| Crystal | System | Functional | Isotropic part of the nitrogen-14 hyperfine tensor [MHz] | Nitrogen-14 anisotropic hyperfine parameter (A∥ − a)/2 [MHz] | ¹⁴N NQCC [MHz] | Asymmetry parameter η | Site spin magnetisation (Voronoi-cell integration) [electrons] | Integrated s spin density inside the atomic PAW sphere [electrons] |
|---|---|---|---|---|---|---|---|---|
| Al1 N1 | sulfur on the nitrogen site, charge 0, spin 1/2, about Cs symmetry, nucleus: N with 4 Al at 1.86 to 1.90 Å, 1.88 Å from the atom with the most spin, mean of 2 alike | HSE06 | 36.8 | 2.19 | -0.45 | 0.10 | 0.058 | 0.012 |